Calculated properties

| formula | case | functional | remark | C 1s core-level shift with respect to C bound to H, 2 C and Hf in gas-phase CpHf(NMe2)3 [eV] |
|---|---|---|---|---|
| hydroxylated monoclinic HfO2(001), with 7.6 bridging OH per nm² | C atom (bonded to H, 2 C and Hf, and to Hf of the surface) of intact adsorbed HfCp(NMe2)3, coverage 0.95 per nm² | HSE06 ΔSCF on r2SCAN+rVV10 geometries | not checked against measurements; partly dissociated, with a bond stretched by over 18%; at best metastable, as a reacted form is lower | -1.26 |